First-principles data

crystal, space group, system, theory, remark, result
"Nb-doped SnO2 (P42/mnm, 3.12% of Sn sites substituted, 8.6×10²⁰ cm⁻³)", -, "periodic array of neutral dopants, at the undoped r2SCAN lattice, no spin-orbit coupling", LAK on r2SCAN geometries, "not checked against measurements; dopant states pin the Fermi level, so the carrier count is an estimate", "E_F relative to the CB edge (undoped host, rigid bands, equal number of added electrons) 0.545 eV; density of states at E_F with the host bands unperturbed and E_F shifted to give the same electron concentration 8.1e+20 per eV per cm³"
"tellurium-doped Hf0.5Zr0.5O2 in the polar Pca2_1 phase, Te on 3.12% of cation sites", -, "stress-free, one quasi-random Zr16Hf15TeO64 cell", PBEsol, -, "average clamped static dielectric constant 25.1; ε_a at fixed strain (static, long axis) 22.6; low-frequency dielectric constant along [010], clamped cell 27.7; static dielectric constant along the polar c axis at fixed strain 25.0"
"silicon (100)-(2×1) surface, dimer dangling bonds each saturated by one H", -, "reaction Si-H* + MoO2Cl2 → Si-MoO2Cl* + HCl (ligand exchange on a hydrogen-ended surface), 1.18 nm² cell", r2SCAN+rVV10, not checked against measurements, "energy barrier measured from the adsorbed state 1.32 eV; saddle-point energy relative to the separated reactants 0.88 eV; energy barrier of the reverse surface reaction, from adsorbed products 0.46 eV; E_a,overall incl. desorption (largest energy increase from any state to a later one) 1.32 eV"
splitting of BiCl(g) into atomic bismuth and atomic chlorine, -, -, CCSD(T)//ωB97X-D3(BJ), not checked against measurements, bond cleavage energy at 0 K 2.93 eV
formation of RuH2(PF3)* and PF3* from RuH2(PF3)2* on the Al-terminated (100) face of RuAl precoated with aluminum at 7.4 at./nm², -, 1.07 nm² cell, harmonic transition-state theory on optB88-vdW//rev-vdW-DF2, the same calculation in rev-vdW-DF2 missed its lab check on clean surfaces' barriers, "log10 of the forward rate constant in s⁻¹ at 200 °C 1.8; log10 of the forward rate constant in s⁻¹ at 300 °C 3.8; log10 of the forward rate constant in s⁻¹ at 400 °C 5.2; log10(k_rev/s⁻¹) at 300 °C, per site at unit coverages 4.3"
"TiN(111), with a full layer of NH in the places of the next N", -, "etch step *NH + HCl(g) → Cl (held as an anion, near the surface but with no covalent bond to it) + *NH-H (HCl splitting its H-Cl bond), 0.93 nm² cell", r2SCAN+rVV10, not checked against measurements, adsorption energy of the unreacted molecule (negative = exothermic) -0.38 eV; reaction energy referenced to the separated reactants -0.75 eV
amorphous SiO2 with 4.1 OH per nm², -, "etch step (*O)2SiF2 + H(g) → (*O)SiF2• + *OH (H• breaking the Si-O back bond, from the O side; once the site has reacted with 1 HF), at a site with one Si that starts bonded to F at 1.57, F at 1.58, O at 1.60 and O at 1.61 Å, whose 1.61 Å bond breaks, 1.45 nm² cell", r2SCAN+rVV10, "one patch of a glass that a learned potential made; one site of one small amorphous model; the surface is metastable, as it has a lower form", outward supercell dipole with surface-bound products minus that of the starting surface -0.25 e Å
a-InGaZnO (In:Ga:Zn = 3:2:1) with one O atom replaced by Cl, -, -, HISS, "a learned potential made the glass; not checked against measurements; some of its traps are shallow in r2SCAN, and may ionise in a larger cell", SD of the (+1/-1) CTL over sites 0.36 eV
the reaction Ru(EtCp)(dmpd)* → Ru(CH3C(CH)CHC(CH2)CH3)(EtCp)* + H* on Ru(0001) precovered with 7.5 O per nm², -, "1.59 nm² cell, dmpd: 2,4-dimethylpentadienyl", rev-vdW-DF2, this method missed its lab check on clean surfaces' barriers, "activation barrier relative to the adsorbed reactant 0.64 eV; change in apparent activation energy relative to the clean surface, both measured from the gas phase 0.28 eV"
prereaction complex for the ligand exchange IrF6(g) + Zn(C2H5)2(g) → Ir(C2H5)F5(g) + Zn(C2H5)F(g), -, quartet, ωB97X-D3(BJ), -, length of the Ir–F bond that is cleaved in the reaction 1.97 angstrom; Ir–F Mayer BO (bond cleaved in the reaction) 0.51; length of the Zn–C bond that is cleaved in the reaction 2.29 angstrom; Zn–C Mayer BO (bond cleaved in the reaction) 0.41; r(Ir–C) for the bond made in the reaction 4.09 angstrom; MBO(Ir–C) for the bond formed during the reaction 0.00
SiCl3* dissociation to SiCl2* + Cl* at the (0001) surface of cobalt, -, -, optB88-vdW//rev-vdW-DF2, the same calculation in rev-vdW-DF2 missed its lab check, activation barrier relative to the adsorbed reactant 0.09 eV
reaction Co(iPr-amd)2(g) + 2 SiH4(g) → CoSi2(s) + 2 CH3CCH(g) + 4 CH3CN(g) + C2H4(g) + 9 H2(g), -, "iPr-amd: N,N'-diisopropylacetamidinate", r2SCAN+rVV10//rev-vdW-DF2, "this method missed its lab check, putting depositions too far uphill", "reaction energy (electronic) 10.37 eV; Δ_rG at 200 °C, p_i = 1 bar for every gas -0.41 eV; Δ_rG at 300 °C, p_i = 1 bar for every gas -2.28 eV; Δ_rG at 400 °C, p_i = 1 bar for every gas -4.16 eV"
inward diffusion of O at the Si-terminated MnP-type RhSi(011) surface, -, "axes b < a < c, 1.3 O atoms/nm², from its most stable site up to 2.15 Å deep to that 2.15 to 4.3 Å deep", RPBE on rescaled rev-vdW-DF2 geometries, not checked against measurements, "effective barrier for the overall process, ZPE not included 0.36 eV"
the gas-phase reaction HfCpCl3 + cyclo[NHSiH2NHSiH2] → Hf(cyclo[NSiH2NHSiH2])CpCl2 + HCl, -, second reactant: a molecular model of a silazane ring of two Si; surface modeled: silicon nitride, transition-state theory with Eckart tunneling on PBE0-D3(BJ)//ωB97X-D3(BJ), not checked against measurements; a structure keeps a stray imaginary mode; a lower saddle may exist, log10 of the high-pressure-limit rate constant (cm³ molecule⁻¹ s⁻¹) at 100 °C -21.6; log10 of the high-pressure-limit rate constant (cm³ molecule⁻¹ s⁻¹) at 200 °C -20.4; log10 of the high-pressure-limit rate constant (cm³ molecule⁻¹ s⁻¹) at 300 °C -19.6; log10 of the high-pressure-limit rate constant (cm³ molecule⁻¹ s⁻¹) at 400 °C -19.0
Ag, Fm-3m, Ir on Ag's site at the intrinsic stacking fault on (111), r2SCAN (VASP), this method missed its lab check, Δγ per 1% of sites (dilute random solution estimate) 2.3 mJ/m²
the gas-phase reaction WF5(NEtMe) → WF5 + NEtMe, -, -, CCSD(T)//PBE0-D3(BJ), not checked against measurements, ΔH_diss(298 K) of the bond 317.7 kJ/mol
amorphous InGaZnO4 (a-InGaZnO4), -, "Zn atom (with a share of the trapped electrons; neighbours O at 1.98, 2.01 and 2.08 Å; nearest metal In at 2.71 Å; 1.56 Å from the defect) at an O vacancy (charge 0; the missing O was bonded to 3 In and 1 Zn; nearest metals Zn at 1.6 Å, In at 2.0 Å, In at 2.3 Å, In at 2.5 Å and Zn at 3.0 Å)", r2SCAN ΔSCF, not checked against measurements; a learned potential made the glass, Zn 2p BE shift vs. mean Zn BE of the defect-free film 0.07 eV
clean Co(0001) vs. amorphous SiO2 with 4.1 OH/nm², -, "initial uptake of tricarbonyl(trimethylenemethane)ruthenium after the inhibitor ethanol (100 Pa; a full layer wherever it stays), precursor at 10 Pa", transition-state theory on optB88-vdW//r2SCAN+rVV10 (no better than guessing on published processes), "r2SCAN+rVV10 missed its lab check on sticking probabilities; first steps on ideal surfaces, not a film's selectivity; one patch of a glass that a learned potential made; the reference surface relaxed to a lower form; the slab has a lower form; this approach missed its lab check on selectivity; uptake on Co(0001) is rough", log10 of the Co(0001)/SiO2 uptake rate ratio at 150 °C -14.0
"NH3 adsorbate layer on Si-terminated IrSi(011), indexed with b < a < c", -, 1.57 nm² cell, harmonic free energies on r2SCAN+rVV10//rev-vdW-DF2, "not checked against measurements; rough, and ignores reactions", equilibrium coverage at 200 °C and 10 Pa NH3 2.5 per nm²; equilibrium coverage at 300 °C and 10 Pa NH3 0.6 per nm²; equilibrium coverage at 400 °C and 10 Pa NH3 0.0 per nm²
gas-phase reaction CH3C(CH2)NH2 → CH3C(CH2)NH + H, -, -, a collision-limit estimate on r2SCAN-D4//PBE0-D3(BJ) with Lindemann falloff, not checked against measurements, log10 of the upper limit to the rate constant in s⁻¹ at 300 °C in 100 Pa of N2 -15.7
solid Ga(C8H20N3)H2 (C8H20N3 has SMILES CN(C)CC[N-]CCN(C)C), -, "molecular crystal, space group Pbcn, 4 formula units per primitive cell", rev-vdW-DF2, -, dens. 1.293 g/cm³; lattice constant along the shortest cell axis 9.387 angstrom; lattice constant along the cell axis of intermediate length 10.859 angstrom; longest cell axis length 11.593 angstrom
Ge(001)-(2×1) surface covered with adsorbed hydrogen, -, "band of the wag of GeH2 bonded to two Ge (mixed with the twist of GeH2 bonded to two Ge; 2 modes per cell) at the reacting site before the step H* + H* → H2(g) (with both atoms from the first of two neighbouring top atoms that aren't dimerised (GeH-H and GeH-H); each site atom also has an outer H), 2.6 nm² cell", r2SCAN+rVV10, -, harmonic frequency ω of the band's lowest-frequency mode 575 cm^-1; highest harmonic normal-mode frequency within the band 584 cm^-1
the gas-phase dissociative electron attachment e⁻ + ZrCl(OH)2 → Zr(OH)2⁻ + Cl, -, -, r2SCAN-D4//ωB97X-D3(BJ), not checked against measurements, thermochemical threshold at 0 K 5.05 eV
gas-phase dissociation GeMe(OMe) → Ge(OMe) + CH3, -, -, ωB97M-V//ωB97X-D3(BJ), not checked against measurements, bond cleavage energy at 0 K 2.80 eV
adsorbed TMA on clean molybdenum (110), -, "coverage 0.89 per nm², intact", r2SCAN+rVV10, "at best metastable, as a reacted form is lower in r2SCAN+rVV10", d_min(Al_ads-Mo_surf) 2.70 angstrom; d_min(C_ads-Mo_surf) 2.56 angstrom; maximum change in Al–C bond length upon adsorption 0.064 angstrom; maximum change in C–H bond length upon adsorption 0.034 angstrom
gas-phase ion-pair formation e⁻ + furan → C4H3O⁺ (SMILES [c]1ccoc1) + H⁻ + e⁻, -, -, PBE0-D3(BJ)//ωB97X-D3(BJ), not checked against measurements, thermochemical threshold at 0 K 13.24 eV
pristine Cu(111), -, "HfCl4 adsorbed on a full inhibitor layer of pyrrole (bound by pyrrole → C4H4N* + ½ H2; 4.0 per nm²), less one molecule per cell,, 1.48 nm² cell", transition-state theory on optB88-vdW//r2SCAN+rVV10, "not checked against measurements; the inhibitors move aside, over an unknown barrier; with estimated vibrations", Arrhenius E_des for intact molecular desorption at 250 °C 1.76 eV; log10 of the rate coefficient for molecular desorption in s⁻¹ at 150 °C -4.1; log10 of the rate coefficient for molecular desorption in s⁻¹ at 250 °C -0.1; log10 of the rate coefficient for molecular desorption in s⁻¹ at 350 °C 2.6
In-site Si with added H close to the a-HfO2/a-In2O3 interface, -, 3.1 Å into the amorphous In2O3 from interface 1, r2SCAN, one site in one model; includes a wider rearrangement of the stack; not checked against measurements, "E_b(H) at constant q = +2 (vs. free H atom, E_b > 0 means bound) 4.72 eV; E_b(H) at E_F = E_V of a-In2O3 (vs. free H atom, E_b > 0 means bound) 4.85 eV; detachment energy of hydrogen as a free atom when the Fermi level lies at midgap of amorphous In2O3 4.18 eV; binding energy of H relative to a free H atom (positive if bound), Fermi level at the CBM of amorphous In2O3 3.54 eV"
oxidation of the Si–Si bond in the silicon cluster model SiH(SiH3)F-SiH3 by HO2⁻ in aqueous solution, -, "3 further explicit waters, etchant at 1 mol/L, multistep oxidation", LC-ωPBE-D3(BJ)/SMD//B3LYP-D4, this method missed its lab check, "relative Gibbs energy of the pre-reactive complex (25 °C, separated reactants as zero) 11.8 kJ/mol; Gibbs energy change from the separated reactants to the first intermediate (adduct) at 25 °C 14.1 kJ/mol; Gibbs energy of the second transition state relative to the separated reactants (Si-O forms and Si-O breaks, 25 °C) 20.3 kJ/mol; Gibbs energy of the second intermediate relative to the separated reactants (with the bond whole, 25 °C) 11.4 kJ/mol; Gibbs energy of the third transition state relative to the separated reactants (Si-O forms and Si-O breaks, 25 °C) 25.6 kJ/mol; ΔG(separated reactants → adduct IM3) at 25 °C -31.7 kJ/mol"
Al* on Al/Co-terminated CoAl(110), -, 0.91 nm² cell, r2SCAN+rVV10//rev-vdW-DF2, not checked against measurements; the slab's lower magnetic state isn't used, "average formation energy per adsorbed species at 14.3 per square nanometre, referred to solid aluminum -0.54 eV; average formation energy per adsorbed species at 15.4 per square nanometre, referred to solid aluminum -0.47 eV"
an adlayer of cod on Pt(111), -, "1.69 nm² cell, cod: 1,5-cyclooctadiene", r2SCAN+rVV10//rev-vdW-DF2, not checked against measurements; lies above a mixture of thinner and denser layers in rev-vdW-DF2, "ΔE_ads per adsorbate (mean, 2.4 nm^-2, negative = exothermic) -2.29 eV"
adsorbate-free wurtzite ZnO(10-10), -, "reaction Zn* + BF3(g) → [1 B in Zn's place, with 1 F adsorbed]* + ZnF2(g) at a top Zn atom (originally bonded to 3 O), 1.34 nm² cell", ωB97M-V//r2SCAN+rVV10, not checked against measurements, reaction energy of the conversion 0.58 eV